Calculations on Ga substituting for Zn (site 1 of 3) in Cd3Zn3S5Te [P3m1] (1 in 9) with DFT-PBEsol yield a substitutional energy of 1.17 eV. With DFT-PBE, we obtain for a thin (110)-oriented layer of dimagnesium plumbide (Mg2Pb) (~10 Å thick, outermost Pb replaced by Sn) a vacuum work function of 3.59 eV.